First-principles data

Crystal; System; Method; Remark; Result
decomposition of surface-bound CH3C(O)CHCHCHCH to surface-bound CH2C(O)CHCHCHCH and hydrogen adatom on Pt(111); -; r²SCAN+rVV10//rev-vdW-DF2; the same calculation in rev-vdW-DF2 missed its lab check; ETS − EIS, with the adsorbed reactant as initial state 0.81 eV
Al(CH3)2Cl* → Al(CH3)Cl* + CH3* step on Al-terminated Al3Ta(110) already holding 8.6 CH3O* per nm²; cell cross-section 1.4 nm^2; r²SCAN+rVV10//rev-vdW-DF2; "the same calculation in rev-vdW-DF2 missed its lab check on clean surfaces' barriers; an adsorbed state may be short-lived; the layer has a lower arrangement that the search missed; the surface itself rearranges; the layer rearranges into a higher form than its reference, and a lower one may exist"; ETS − EIS, with the adsorbed reactant as initial state 1.78 eV
transfer of one N(CH3)2 ligand from adsorbed Al(N(CH3)2)2 to the Al/Ru-terminated RuAl(110) surface to leave adsorbed Al(N(CH3)2); -; optB88-vdW//rev-vdW-DF2; the same calculation in rev-vdW-DF2 missed its lab check; ETS − EIS, with the adsorbed reactant as initial state 0.54 eV
Mo(N(CH3)2)4* ⟶ Mo(N(CH3)2)3* + N(CH3)2* over Mo(321) with preadsorbed Al at 5.4 atoms nm⁻²; cell cross-section 1.67 nm^2; r²SCAN+rVV10//rev-vdW-DF2; the same calculation in rev-vdW-DF2 missed its lab check on clean surfaces' barriers; "ETS − EIS, with the adsorbed reactant as initial state 0.16 eV; apparent activation barrier, referenced to the gas-phase reactant -2.87 eV"
the reaction (CH3)2NNH2* → CH3N(CH2)NH2* + H* on Ru(0001) precovered with 9.8 NH per nm²; 1.02 nm² cell; RPBE//rev-vdW-DF2; the layer rearranges into a higher form than its reference, and a lower one may exist; "ETS − EIS, with the adsorbed reactant as initial state 1.95 eV; apparent activation barrier, referenced to the gas-phase reactant 1.97 eV"
Cl transfer to the surface (CoCl2* → CoCl* + Cl*) on the Si-terminated CoSi2(111) slab with a preadsorbed I layer of 6.3 atoms nm⁻²; cell cross-section 1.12 nm^2; rev-vdW-DF2; "this method missed its lab check on clean surfaces' barriers; the layer rearranges into a lower form than its reference; the layer has a lower arrangement that the search missed; the saddle has no imaginary mode on a rigid slab; counts from the reactant's rearranged layer; the top may be too high, as its layer is in a higher form than the reactant's"; ETS − EIS, with the adsorbed reactant as initial state 0.90 eV
decomposition of surface-bound RhCl(CO)2 to surface-bound Rh(CO)2 and Cl on Rh(211) with 10.3 coadsorbed B atoms per nm²; cell cross-section 1.07 nm^2; optB88-vdW//rev-vdW-DF2; "the same calculation in rev-vdW-DF2 missed its lab check on clean surfaces' barriers; it may split as it lands"; ETS − EIS, with the adsorbed reactant as initial state 0.34 eV
the reaction N2H4* → 2 NH2* on Ir(111) precovered with 7.8 CO per nm²; 1.03 nm² cell; optB88-vdW//rev-vdW-DF2; "the same calculation in rev-vdW-DF2 missed its lab check on clean surfaces' barriers; the layer rearranges into a higher form than its reference, and a lower one may exist; the saddle is mainly another motion than the bond's breaking"; "ETS − EIS, with the adsorbed reactant as initial state 0.58 eV; reverse activation barrier from the separately adsorbed products 1.37 eV; ETS(covered) − ETS(clean), both relative to the gas phase 0.69 eV"
reaction cyclo[CCHCHCHCH]* → cyclo[CCCHCHCH]* + H* on Al/Cu-terminated θ-CuAl2(101); -; RPBE//rev-vdW-DF2; -; ETS − EIS, with the adsorbed reactant as initial state 1.38 eV
reaction Mo((CH3)3CN)2(N(CH3)2)2* → Mo((CH3)3CN)2(CH3NCH2)(N(CH3)2)* + H* on Si-terminated tetragonal MoSi2(112) precovered with 3.6 I per nm²; cell cross-section 1.65 nm^2; optB88-vdW//rev-vdW-DF2; the same calculation in rev-vdW-DF2 missed its lab check on clean surfaces' barriers; ETS − EIS, with the adsorbed reactant as initial state 1.73 eV
Si(CH3)3(OC(CH3)(CHC(CH3)(O)))* dissociation to CH3* + Si(CH3)2(OC(CH3)(CHC(CH3)(O)))* on the (0001) facet of cobalt; -; RPBE//rev-vdW-DF2; "DFT didn't follow the whole path; the reactant is unbound in this method, so this means little"; ETS − EIS, with the adsorbed reactant as initial state 1.61 eV
Cl transfer from adsorbed SiH3Cl to the surface, leaving adsorbed SiH3, on Si-terminated C54-TiSi2(111) already bearing 3.7 N(CH3)2 per square nanometer; cell cross-section 1.36 nm^2; rev-vdW-DF2; "this method missed its lab check on clean surfaces' barriers; an adsorbed state may be short-lived; it may split as it lands; the layer rearranges into a higher form than its reference, and a lower one may exist"; ETS − EIS, with the adsorbed reactant as initial state 0.76 eV
loss of one Cl atom from adsorbed Al(CH3)2Cl to the surface, forming Al(CH3)2* and Cl*, on Al-terminated NiAl(100); -; rev-vdW-DF2; "this method missed its lab check; it probably has a faster way to split"; "ETS − EIS, with the adsorbed reactant as initial state 0.16 eV; apparent activation barrier, referenced to the gas-phase reactant -1.81 eV"
step Al(N(CH3)2)3* ⟶ Al(N(CH3)2)2* + N(CH3)2* over Al/Sc-terminated Al3Sc(111) bearing 7.9 × 10¹⁴ Br atoms cm⁻²; cell cross-section 2.03 nm^2; rev-vdW-DF2; "this method missed its lab check on clean surfaces' barriers; the surface itself rearranges; the layer rearranges into a higher form than its reference, and a lower one may exist; only an estimate, as no saddle converged"; "ETS − EIS, with the adsorbed reactant as initial state 2.02 eV; apparent activation barrier, referenced to the gas-phase reactant 1.30 eV"
CoCl2(ad) → CoCl(ad) + Cl(ad) on Co/Si-terminated CoSi(100) precovered with 20.5 × 10¹⁴ Co atoms/cm²; cell cross-section 1.17 nm^2; RPBE//rev-vdW-DF2; it may split as it lands; ETS − EIS, with the adsorbed reactant as initial state 0.05 eV
Ni(CH2CHCH2)2* → Ni(CH2CHCH2)(CH2CHCH)* + H* on the Ni/Si-terminated NiSi(010) surface (lattice parameters b < a < c); -; r²SCAN+rVV10//rev-vdW-DF2; the same calculation in rev-vdW-DF2 missed its lab check; "ETS − EIS, with the adsorbed reactant as initial state 1.15 eV; apparent activation barrier, referenced to the gas-phase reactant -2.85 eV"